With DFT (PBE), we obtain for orthorhombic Li1 Mn1 O4 P1 (Pnma) (remark: doubtful) an electron effective mass m* of 5.10 m₀. Calculations on a free-standing 2D crystal of S5 Se1 W3 with GLLB-SC yield an electron effective mass m* of 0.30 m₀. Calculations on Sr2ZrTiO6 (P4/mmm) (at 5 GPa) with DFT (LDA) yield an electron effective mass m* of 0.52 m₀. Calculations on trigonal Al3 Ga5 S2 Se6 (P3m1) ((0001) biaxial strain, ε = -1%) with PBE+D3(BJ) yield an electron effective mass m* of 0.63 m₀. With DFT (PBEsol), we obtain for HfZr2SiO8 (R-3m) an electron effective mass m* of 1.28 m₀. With DFT (PBE), we obtain for SnGe4SeTe4 (Cm) (+2% biaxial strain in the (010) plane) an electron effective mass m* of 0.28 m₀. Calculations on hexagonal K1 P1 Sn1 (P6₃mc) with DFT (PBEsol) (remark: doubtful) yield an electron effective mass m* of 0.31 m₀. Calculations on W3MoO12 (I4mm) (-3% biaxial strain in the (001) plane, other dimensions held) with PW91 (remark: doubtful: the gap is so narrow that the bands may be inverted) yield an electron effective mass m* of 0.23 m₀. Calculations on MgCdTe2 (R3m) (+1.5% biaxial strain in the (0001) plane, other dimensions held) with DFT (PBEsol) yield an electron effective mass m* of 0.10 m₀. With DFT (PBEsol), we obtain for monoclinic Cl8 Hg1 K4 Zn1 (Pm) an electron effective mass m* of 0.76 m₀. With DFT (PBEsol), we obtain for CdZnSiO4 (Pmc21) an electron effective mass m* of 0.23 m₀. Calculations on Ga3AlP4 (Amm2) (+2% biaxial strain in the (001) plane) with PW91 (remark: doubtful) yield an electron effective mass m* of 0.12 m₀. Calculations on Sr3SiSe (P3m1) (at 2 GPa) with DFT (PBEsol) yield an electron effective mass m* of 0.27 m₀. Calculations on gray Se (+2% strain along [11-20], no Poisson relaxation) with PBE+D3(BJ) (remark: doubtful: it relaxed to a cell whose proportions differ from the given one's by over 8%) yield an electron effective mass m* of 0.11 m₀. With DFT (LDA), we obtain for cubic F3 In1 (Pm-3m) ((001) biaxial strain, ε = -1.2%) an electron effective mass m* of 0.40 m₀. With WC, we obtain for rhombohedral Al2 Ga1 In1 O6 (R3) an electron effective mass m* of 0.28 m₀. With mBJ, we obtain for tetragonal O2 Sn1 Zn1 (P4mm) (remark: doubtful) an electron effective mass m* of 0.61 m₀. With DFT (r2SCAN), we obtain for Sc2In2AlN5 (C2/m) (-0.75% uniaxial strain along [010]) an electron effective mass m* of 0.54 m₀. With PW91, we obtain for orthorhombic Ba1 Hf2 O6 Sr1 (Amm2) an electron effective mass m* of 0.46 m₀. Calculations on 2H-SnS₂ (ε_biax = +1.6% in the (0001) plane, all other strains zero) with GLLB-SC yield an electron effective mass m* of 0.44 m₀. With DFT (LDA), we obtain for orthorhombic O4 Ta1 Y1 (Pmn2₁) an electron effective mass m* of 0.97 m₀. With DFT (LDA), we obtain for trigonal C2 Si1 Ti1 (P3m1) ((0001) biaxial strain, ε = +1.2%) (remark: doubtful) an electron effective mass m* of 0.28 m₀. With GLLB-SC, we obtain for cubic CsGeBr₃ an electron effective mass m* of 0.15 m₀. With DFT (PBE), we obtain for monoclinic Hf2 O8 Si1 Zr1 (Cm) (at 5 gigapascals) (remark: doubtful) an electron effective mass m* of 2.99 m₀. Calculations on monoclinic Ge1 Mg2 O6 Sn1 (Cc) (ε_biax = +1.5% in the (100) plane, all other strains zero) with DFT (r2SCAN) yield an electron effective mass m* of 0.39 m₀. With DFT (PBE), we obtain for tetragonal Si9 Sn1 (I-4) (remark: doubtful) an electron effective mass m* of 0.26 m₀. With DFT (r2SCAN), we obtain for AuAlPt2F12 (P-1) (remark: doubtful) an electron effective mass m* of 3.60 m₀. With PBE+D3(BJ), we obtain for Ga4TeSeS2 (P3m1) (-0.8% biaxial strain in the (0001) plane) (remark: doubtful: the gap is so narrow that the bands may be inverted) an electron effective mass m* of 0.16 m₀. Calculations on trigonal S4 Sn1 Ti1 (P-3m1) (using the HfSnS₄ cell parameters) with DFT (PBE) (remark: doubtful) yield an electron effective mass m* of 0.82 m₀. Calculations on monoclinic Cl6 Pb1 Si1 (C2) (+2.4% strain along [100], no Poisson relaxation) with PBE+D3(BJ) yield an electron effective mass m* of 1.79 m₀. Calculations on monoclinic Mo2 S1 Se7 W2 (Pm) (ε_biax = +4.5% in the (001) plane, all other strains zero) with r2SCAN+D3(BJ) yield an electron effective mass m* of 0.52 m₀. With DFT (r2SCAN), we obtain for tetragonal Ba4 O12 Sn1 Zr3 (P4/mmm) ((001) biaxial strain, ε = -1%) an electron effective mass m* of 0.59 m₀.